DFT results

We ran DFT-PBEsol on WVO4 (I41md) and found that its atomic volume is 10.3 Å³/atom.
When Ba2UMnO6 (Fm-3m) is calculated with SOGGA11 (remark: doubtful: the cell is unstable against strain in DFT), the shear modulus (VRH average) is 37.49 GPa, the VRH Young's modulus is 96.27 GPa, the second-order elastic constant C11 is 109.9 GPa, the second-order elastic constant C12 is 56.35 GPa, the second-order elastic constant C44 is 46.99 GPa and the VRH Poisson's ratio is 0.284.
When CaPbTe2 (P4/mmm, tetragonal) is calculated with DFT-PBEsol, the heat of formation is -1.00 eV per atom.
We ran DFT (r2SCAN) on Co4PdPt (Cm, monoclinic) (spin-restricted) and found that its unit-cell edge length a is 8.354 Å, its b-axis lattice constant is 2.597 Å, its c-axis length is 7.179 Å, its crystal density is 12.57 g/cm3 and its average distance from each atom to its closest neighbor is 2.476 Å.
When Al2CoCrPt2Ti2 (F222, orthorhombic) is calculated with PET-OMat-S (machine-learned potential), the transverse acoustic velocity vT in polycrystalline form is 2.673 km/s and the ΘD (elastic) is 368.7 K.
We ran DFT (r2SCAN) on B2C2LiNa (P-6m2, hexagonal) (uniaxial [0001] strain of +3%) and found that its unit-cell edge length a is 2.774 Å, its c-axis length is 31.52 Å, its crystal density is 2.389 g/cm3, its average distance from each atom to its closest neighbor is 1.914 Å, its shortest Li nearest-neighbour distance is 2.408 Å and its maximum first-shell Li–neighbour separation r_max is 2.417 Å.
When C2N2S3 (Pnma, orthorhombic) (pressure: 8 GPa) is calculated with HSE06+D3, the maximum first-shell S–neighbour separation r_max is 2.030 Å and the volume strain εV is -29.26 %.
We ran DFT (r2SCAN) on Cu2MgZn6 (C2/m, monoclinic) (lattice fixed to that of MgAu2Zn6) and found that its electronic density of states near the Fermi level (within about 0.2 eV) is 0.291 states/eV per atom.
We ran DFT-PBEsol on CaAs (P-62m) and found that its electronic density of states near the Fermi level (within about 0.4 eV) is 0.142 states/eV per atom, its shear modulus (VRH average) is 30.24 GPa, its VRH Young's modulus is 75.55 GPa, its second-order elastic constant C11 is 88.77 GPa, its second-order elastic constant C12 is 37.31 GPa and its second-order elastic constant C13 is 25.66 GPa.
We ran DFT-PBEsol on RhPt2AlGa (Cmmm) (+1.2% biaxial strain in the (100) plane) and found that its atomic volume is 14.6 Å³/atom.
When Ge2Mn (P4/mmm, tetragonal) ((110)-layered antiferromagnetic order) is calculated with TM, the theoretical band gap Eg is 0.00 eV.
When CdClI (P21/m, monoclinic) is calculated with TASK, the directional harmonic mean hole mass ⟨1/mh*⟩⁻¹ is 0.829 m0.